{"formula": "reactant complex of the gas-phase ligand exchange Mo(CH2CHCH2)Cp(CO)2 + Al(CH3)2Cl → MoCpCl(CO)2 + Al(CH2CHCH2)(CH3)2", "case": "multiplicity = 1", "xc": "r2SCAN-D4//ωB97X-D3(BJ)", "remark": "not checked against measurements", "enthalpy at 298 K relative to the separated reactants [kJ/mol]": -74.3}
{"formula": "intermediate minimum on the potential energy surface for the gas-phase oxidative addition IrCl₃ + SiH₂Cl₂ → Ir(SiH₂Cl)Cl₄", "case": "triplet, with both the old and the new bonds, off the path", "xc": "ωB97M-V//ωB97X-D3(BJ)", "remark": "not checked against measurements; strong spin-orbit coupling is left out", "enthalpy at 298 K relative to the separated reactants [kJ/mol]": -39.7}
{"formula": "product complex of the gas-phase abstraction Ni(tmeda)Cl2 + Cl → Ni(CH3N(CH3)CH2CHN(CH3)CH3)Cl2 + HCl", "case": "doublet; tmeda: tetramethylethylenediamine", "xc": "r2SCAN-D4//ωB97X-D3(BJ)", "remark": "not checked against measurements; spin-contaminated", "enthalpy at 298 K relative to the separated reactants [kJ/mol]": -140.1}
{"formula": "pre-reactive complex for the oxidative addition reaction RhH(CO)₃ + N₂H₄ → RhH(NH₂)₂(CO)₃ in the gas phase", "case": "multiplicity = 1", "xc": "r2SCAN-D4//ωB97X-D3(BJ)", "remark": "not checked against measurements", "enthalpy at 298 K relative to the separated reactants [kJ/mol]": -66.9}
{"formula": "initial complex of Al(CH₃)₂Cl with SiH₂I₂ on the gas-phase ligand-exchange pathway to Al(CH₃)₂I + SiH₂ClI", "case": "multiplicity = 1", "xc": "PW6B95-D3(BJ)//ωB97X-D3(BJ)", "remark": "not checked against measurements", "enthalpy at 298 K relative to the separated reactants [kJ/mol]": -35.7}
{"formula": "product-side complex in the gas-phase protolytic ligand exchange InF₂I + HI → InFI₂ + HF", "case": "multiplicity = 1", "xc": "ωB97M-V//ωB97X-D3(BJ)", "remark": "not checked against measurements", "enthalpy at 298 K relative to the separated reactants [kJ/mol]": -137.7}
{"formula": "intermediate minimum on the potential energy surface for the gas-phase ligand exchange TaH(CH₃)₂Cl₂ + BH₃ → TaH₂(CH₃)Cl₂ + BH₂CH₃", "case": "2S+1 = 1, both reactant-side and product-side bonds present", "xc": "PBE0-D3(BJ)//ωB97X-D3(BJ)", "remark": "not checked against measurements", "enthalpy at 298 K relative to the separated reactants [kJ/mol]": -168.2}
{"formula": "intermediate minimum on the potential energy surface for the gas-phase oxidative addition RhCl(PF₃) + SiHCl₃ → RhH(SiCl₃)Cl(PF₃)", "case": "2S + 1 = 3, old and new bonds coexisting", "xc": "r2SCAN-D4//ωB97X-D3(BJ)", "remark": "not checked against measurements", "enthalpy at 298 K relative to the separated reactants [kJ/mol]": -73.3}
{"formula": "reactant complex of the gas-phase protolysis Sc(Me-amd)Cp2 + CH3OH → Sc(CH3O)Cp2 + HMe-amd", "case": "singlet; HMe-amd: N,N'-dimethylacetamidine, Me-amd: N,N'-dimethylacetamidinate", "xc": "PW6B95-D3(BJ)//ωB97X-D3(BJ)", "remark": "not checked against measurements", "enthalpy at 298 K relative to the separated reactants [kJ/mol]": -23.9}
{"formula": "reactant adduct Nb(N(CH₃)₂)5···CH₃ of the gas-phase abstraction leading to Nb(CH₃NCH₂)(N(CH₃)₂)4 + CH₄", "case": "total electron spin 1/2", "xc": "ωB97M-V//ωB97X-D3(BJ)", "remark": "not checked against measurements", "enthalpy at 298 K relative to the separated reactants [kJ/mol]": -6.5}
{"formula": "product complex of the gas-phase abstraction Co(acac)2 + O → Co(CH3C(O)CHC(CH2)O)(acac) + OH", "case": "sextet; acac: acetylacetonate", "xc": "ωB97M-V//ωB97X-D3(BJ)", "remark": "not checked against measurements", "enthalpy at 298 K relative to the separated reactants [kJ/mol]": -152.4}
{"formula": "the reactant complex of the gas-phase abstraction Si(CH3)3(N(CH3)2) + O → Si(CH3)3(N(CH2)(CH3)) + OH", "case": "triplet", "xc": "PBE0-D3(BJ)//ωB97X-D3(BJ)", "remark": "not checked against measurements", "enthalpy at 298 K relative to the separated reactants [kJ/mol]": -40.8}
{"formula": "the reactant complex of the gas-phase ligand exchange ReCl5 + SiH(CH3)3 → ReHCl4 + SiCl(CH3)3", "case": "triplet", "xc": "r2SCAN-D4//ωB97X-D3(BJ) (ωB97X-V for some structures)", "remark": "not checked against measurements; strong spin-orbit coupling is left out", "enthalpy at 298 K relative to the separated reactants [kJ/mol]": -49.0}
{"formula": "gas-phase adduct of NbClF₄ with HCl preceding protonolysis to NbCl₂F₃ and HF", "case": "multiplicity = 1", "xc": "r2SCAN-D4//ωB97X-D3(BJ)", "remark": "not checked against measurements", "enthalpy at 298 K relative to the separated reactants [kJ/mol]": -24.2}
{"formula": "intermediate minimum on the potential energy surface for the gas-phase ligand exchange MoH(O)₂Cl + BH₃ → MoH₂(O)₂ + BH₂Cl", "case": "2S+1 = 1, both reactant-side and product-side bonds present", "xc": "r2SCAN-D4//ωB97X-D3(BJ)", "remark": "not checked against measurements", "enthalpy at 298 K relative to the separated reactants [kJ/mol]": -77.6}
{"formula": "reactant complex of the gas-phase oxidative addition Cu(hfac) + H2O → CuH(hfac)(OH)", "case": "singlet; hfac: hexafluoroacetylacetonate", "xc": "ωB97M-V//ωB97X-D3(BJ)", "remark": "not checked against measurements", "enthalpy at 298 K relative to the separated reactants [kJ/mol]": -78.0}
{"formula": "product complex of the gas-phase oxygen transfer Ir(CH2CHCH2)(CO)2 + N2O → IrO(CH2CHCH2)(CO)2 + N2", "case": "multiplicity = 1", "xc": "PW6B95-D3(BJ)//ωB97X-D3(BJ)", "remark": "not checked against measurements; spin-contaminated", "enthalpy at 298 K relative to the separated reactants [kJ/mol]": 82.1}
{"formula": "the reactant complex of the gas-phase protolysis AlCl2F + HCl → AlCl3 + HF", "case": "singlet", "xc": "ωB97M-V//ωB97X-D3(BJ)", "remark": "not checked against measurements", "enthalpy at 298 K relative to the separated reactants [kJ/mol]": -41.0}
{"formula": "the reactant complex of the gas-phase ligand exchange Ti(N(CH3)2)3Cp + AlCl3 → Ti(N(CH3)2)2CpCl + Al(N(CH3)2)Cl2", "case": "singlet", "xc": "ωB97M-V//ωB97X-D3(BJ)", "remark": "not checked against measurements", "enthalpy at 298 K relative to the separated reactants [kJ/mol]": -181.8}
{"formula": "reactant complex of the gas-phase protolysis Si(CH3)2(N(CH3)2)(OCH3) + CH3OH → Si(CH3)(N(CH3)2)(OCH3)2 + CH4", "case": "multiplicity = 1", "xc": "PW6B95-D3(BJ)//ωB97X-D3(BJ)", "remark": "not checked against measurements", "enthalpy at 298 K relative to the separated reactants [kJ/mol]": -23.5}
{"formula": "complex formed between Ti(CH₃)Cl₃ and CH₃ prior to the gas-phase abstraction yielding Ti(CH₃)Cl₂ and CH₃Cl", "case": "total electron spin 1/2", "xc": "r2SCAN-D4//ωB97X-D3(BJ)", "remark": "not checked against measurements", "enthalpy at 298 K relative to the separated reactants [kJ/mol]": -7.4}
{"formula": "the reactant complex of the gas-phase ligand exchange AlH(CH3CH(CH3)O)(CH3) + BH3 → AlH2(CH3CH(CH3)O) + BH2CH3", "case": "singlet", "xc": "r2SCAN-D4//ωB97X-D3(BJ)", "remark": "not checked against measurements", "enthalpy at 298 K relative to the separated reactants [kJ/mol]": -181.0}
{"formula": "intermediate of the gas-phase ligand exchange Ta((CH3)3CN)(N(CH3)2)3 + BCl3 → Ta((CH3)3CN)(N(CH3)2)2Cl + BCl2N(CH3)2", "case": "2S+1 = 1, both reactant-side and product-side bonds present", "xc": "ωB97M-V//ωB97X-D3(BJ)", "remark": "not checked against measurements", "enthalpy at 298 K relative to the separated reactants [kJ/mol]": -177.0}
{"formula": "intermediate of the gas-phase protolysis Ru(CH2CHCH2)2(cod) + HCl → Ru(CH2CHCH2)(cod)Cl + CH3CHCH2", "case": "singlet, whose only reacting bonds are the old Ru-C and the new H-C; cod: 1,5-cyclooctadiene", "xc": "PBE0-D3(BJ)//ωB97X-D3(BJ)", "remark": "not checked against measurements", "enthalpy at 298 K relative to the separated reactants [kJ/mol]": 57.9}